Computed values

HSE predicts that the (110) facet of Hf₅Mn₄Ga (space group P4/mmm, no. 123) (8.9 Å film) (remark: doubtful: it includes the strain energy of another functional's geometry) has a surface energy of 0.99 J/m2.

r²SCAN predicts that Ti3VMn4 (space group P4/mmm) has a density of states within about 0.4 eV of the Fermi level of 1.021 states/eV per atom.

DFT-LDA gives CsRbAg2S6 (space group C2) (remark: doubtful: it includes the strain energy of another functional's geometry) an energy of mixing from CsAgS3 and RbAgS3 in the C2/c structure of 3.467 meV/atom.

r²SCAN predicts that Rb at the Sr position (site 2 of 2) in Sr₃Ti₂RuO₉ (space group P3̄m1, no. 164) (1 in 6) has a lattice constant a of 5.542 Å, a lattice constant c of 6.792 Å, a mean distance from the doped site to its 12 nearest neighbours of 2.809 Å and a change in volume per atom of 0.555 %.

HSE12 gives LaCuNiGe2 (space group Cmme) a density of states within about 0.4 eV of the Fermi level of 0.288 states/eV per atom.

RPA@r2SCAN gives SiC₃N₄ (space group Pm, no. 6) a formation energy of 0.35 eV/atom.

r²SCAN gives Li at the Ag position in Au₃Ag (space group Cmmm, no. 65) (1 in 8) a substitution energy of -1.04 eV.

r²SCAN gives a (10-10) film of Hf₂Ni₄ZnGa (about 10 Å thick) a density of states within about 0.2 eV of the Fermi level of 0.545 states/eV per atom.

r²SCAN predicts that the (11-20) surface of Y2InP (space group R-3m) (3.9 Å film) has a mean distance to the nearest neighbour of 2.764 Å, a distance between the film's outermost nuclei of 1.822 Å and a shortest distance between two atoms of 2.679 Å.

r²SCAN gives the (010) facet of FrPbSb (space group C2/m, no. 12) (9.2 Å film) a density of states within about 0.2 eV of the Fermi level of 0.231 states/eV per atom.

r²SCAN gives Ag3Cu (space group P-6m2) (remark: doubtful) a density of states within about 0.4 eV of the Fermi level of 0.296 states/eV per atom.

HSE gives a neutral Te antisite on the Ge site in PtGeTe (space group Pca2₁, no. 29) (24-atom cell) a calculated gap between filled and empty levels of 0.000 eV.

GGA-PBEsol gives GdPd₂Ga₃ (space group P6/mmm, no. 191) a density of states within about 0.4 eV of the Fermi level of 0.479 states/eV per atom, a spin polarisation near the Fermi level of -21.16 %, a shear modulus (Hill average) of 59.42 GPa, a Young's modulus (Hill average) of 153.5 GPa, an elastic constant C11 of 189.6 GPa and an elastic constant C12 of 76.63 GPa.

PBEsol+DMFT predicts that the neutral H interstitial in Cu₂Cr₃AsS₈ (space group R3̄m, no. 166) (28-atom cell) has a largest lasting moment of a d shell in the paramagnet of 2.995 μB and a largest instantaneous moment of a d shell of 3.246 μB.

GGA-PBEsol gives the (110) facet of AuAgIn (space group I4mm, no. 107) (10.1 Å film) a surface energy of 0.57 J/m2.

WC predicts that a neutral La monovacancy (site 3 of 3) in La₇Bi₃N₂ (space group I4/mmm, no. 139) (24-atom cell, from the pure elements) (remark: doubtful: it includes the strain energy of another functional's geometry) has a formation energy of 1.87 eV.